## zirconium disilicide (ZrSi2) (#63), vacancy-mediated migration of platinum, replacing Si, paired with a vacancy on the Si sublattice, axis lengths c < a < b, element-rich limits from the pure elements or spontaneous vacancy formation, ignoring other compounds
PBEsol on r2SCAN geometries results
remark: the same calculation in r2SCAN missed its lab check; diffusion in real samples may be far faster
activation energy of diffusion with equilibrium vacancies (Zr-rich): 2.12 eV
activation energy of diffusion with equilibrium vacancies (Si-rich): 3.26 eV

## vanadium(III) nitride (VN) (#187), vacancy-mediated migration of gold, substitutional on the N site, paired with a N vacancy, chemical potentials limited by the elemental phases or spontaneous vacancy formation, competing compounds neglected
optB86b-vdW on r2SCAN geometries results
remark: the same calculation in r2SCAN missed its lab check; an upper bound; diffusion in real samples may be far faster
activation energy of diffusion with equilibrium vacancies (V-rich): 3.62 eV
activation energy of diffusion with equilibrium vacancies (N-rich): 6.35 eV

## iridium monosilicide (IrSi) (#62), vacancy-mediated migration of yttrium, Ir sublattice, paired with V_Ir, lattice parameters b < a < c, rich limits at the elemental references or the onset of spontaneous vacancy formation, other compounds not considered
RPBE on r2SCAN geometries results
remark: the same calculation in r2SCAN missed its lab check; the whole cell distorts, so it may depend on the cell's size; an upper bound; diffusion in real samples may be far faster
activation energy of diffusion with equilibrium vacancies (Ir-rich): 3.21 eV
activation energy of diffusion with equilibrium vacancies (Si-rich): 1.88 eV

## cobalt disilicide (CoSi2) (#225), vacancy-mediated migration of scandium, solute Sc substituted for Co plus an Co vacancy as the starting pair, whose minimum-energy configuration has Sc on the Si site, rich conditions bounded by the pure elements or by vacancies forming spontaneously, ignoring competing phases
RPBE on r2SCAN geometries results
remark: the same calculation in r2SCAN missed its lab check; diffusion in real samples may be far faster
activation energy of diffusion with equilibrium vacancies (Co-rich): 2.66 eV
activation energy of diffusion with equilibrium vacancies (Si-rich): 1.42 eV

## molybdenum mononitride (MoN) (#62), vacancy-mediated migration of gold, Mo-site substitution plus Mo vacancy, b < c < a cell convention, element-rich limits at the elemental phases or spontaneous vacancy onset, ignoring other compounds
RPBE on r2SCAN geometries results
remark: the same calculation in r2SCAN missed its lab check; the perfect host can distort, which makes this less sure; a structure wasn't relaxed in its final electronic state; diffusion in real samples may be far faster
activation energy of diffusion with equilibrium vacancies (Mo-rich): 2.60 eV
activation energy of diffusion with equilibrium vacancies (N-rich): 2.16 eV

## TiSi2 (Cmcm), Fe migration by the vacancy mechanism, on Ti's site, paired with a vacancy of Ti, axes a < c < b, rich limits set by the pure elements or spontaneous vacancies, ignoring other compounds
RPBE on r2SCAN geometries results
remark: the same calculation in r2SCAN missed its lab check; an upper bound; diffusion in real samples may be far faster
activation energy of diffusion with equilibrium vacancies (Ti-rich): 5.99 eV
activation energy of diffusion with equilibrium vacancies (Si-rich): 4.62 eV

## Mo3Al (#223), vacancy-mediated migration of manganese, substitutional on the Mo site, paired with a Mo vacancy, chemical potentials limited by the elemental phases or spontaneous vacancy formation, competing compounds neglected
optB86b-vdW on r2SCAN geometries results
remark: the same calculation in r2SCAN missed its lab check; an upper bound; diffusion in real samples may be far faster
activation energy of diffusion with equilibrium vacancies (Mo-rich): 6.05 eV
activation energy of diffusion with equilibrium vacancies (Al-rich): 5.75 eV

## hafnium(IV) carbide (HfC) (#225), vacancy-mediated migration of nickel, substitutional on the C site, paired with a C vacancy, chemical potentials limited by the elemental phases or spontaneous vacancy formation, competing compounds neglected
RPBE on r2SCAN geometries results
remark: the same calculation in r2SCAN missed its lab check; diffusion in real samples may be far faster
activation energy of diffusion with equilibrium vacancies (Hf-rich): 2.72 eV
activation energy of diffusion with equilibrium vacancies (C-rich): 3.84 eV

## TiB2 (P6/mmm), Cd migration by the vacancy mechanism, on Ti's site, paired with a vacancy of Ti, rich limits set by the pure elements or spontaneous vacancies, ignoring other compounds
optB86b-vdW on r2SCAN geometries results
remark: the same calculation in r2SCAN missed its lab check; may not be converged with the cell's size; diffusion in real samples may be far faster
activation energy of diffusion with equilibrium vacancies (Ti-rich): 10.55 eV
activation energy of diffusion with equilibrium vacancies (B-rich): 7.26 eV

## vanadium aluminium carbide (V2AlC) (#194), vacancy-mediated migration of osmium, substituting for Al, as a complex with a vacant Al site
RPBE on r2SCAN geometries results
remark: the same calculation in r2SCAN missed its lab check; diffusion in real samples may be far faster
activation energy of diffusion with equilibrium vacancies (against bulk Al): 3.93 eV

## Ru2Al3 (#139), vacancy-mediated migration of chromium, substitutional on the Ru site, paired with a Ru vacancy, chemical potentials limited by the elemental phases or spontaneous vacancy formation, competing compounds neglected
optB86b-vdW on r2SCAN geometries results
remark: the same calculation in r2SCAN missed its lab check; an upper bound; diffusion in real samples may be far faster
activation energy of diffusion with equilibrium vacancies (Ru-rich): 5.34 eV
activation energy of diffusion with equilibrium vacancies (Al-rich): 3.67 eV

## ScAl (#221), vacancy-mediated migration of tin, substitutional on the Al site, paired with an Al vacancy, chemical potentials limited by the elemental phases or spontaneous vacancy formation, competing compounds neglected
DFT-r2SCAN results
remark: this method missed its lab check; the whole cell distorts, so it may depend on the cell's size; an upper bound; diffusion in real samples may be far faster
activation energy of diffusion with equilibrium vacancies (Sc-rich): 2.95 eV
activation energy of diffusion with equilibrium vacancies (Al-rich): 3.93 eV

## W (Pm-3n), Bi migration by the vacancy mechanism, on W's site, paired with a vacancy of W
optB86b-vdW on r2SCAN geometries results
remark: the same calculation in r2SCAN missed its lab check on differences between solutes
activation energy of diffusion with equilibrium vacancies: 5.57 eV
activation energy of diffusion at a fixed vacancy concentration: 1.97 eV

## Ti (P63/mmc), La migration by the vacancy mechanism, on Ti's site, paired with a vacancy of Ti
RPBE on r2SCAN geometries results
remark: the same calculation in r2SCAN missed its lab check on differences between solutes
activation energy of diffusion with equilibrium vacancies: 2.23 eV
activation energy of diffusion at a fixed vacancy concentration: 0.15 eV

## tantalum(III) nitride (TaN) (#189), vacancy-mediated migration of osmium, substitutional on the Ta site, paired with a Ta vacancy, chemical potentials limited by the elemental phases or spontaneous vacancy formation, competing compounds neglected
DFT-r2SCAN results
remark: this method missed its lab check; may not be converged with the cell's size; diffusion in real samples may be far faster
activation energy of diffusion with equilibrium vacancies (Ta-rich): 6.12 eV
activation energy of diffusion with equilibrium vacancies (N-rich): 3.42 eV

## rhodium aluminide (RhAl) (#221), vacancy-mediated migration of iron, substitutional on the Rh site, paired with a Rh vacancy, chemical potentials limited by the elemental phases or spontaneous vacancy formation, competing compounds neglected
DFT-r2SCAN results
remark: this method missed its lab check; an upper bound; diffusion in real samples may be far faster
activation energy of diffusion with equilibrium vacancies (Rh-rich): 5.29 eV
activation energy of diffusion with equilibrium vacancies (Al-rich): 3.51 eV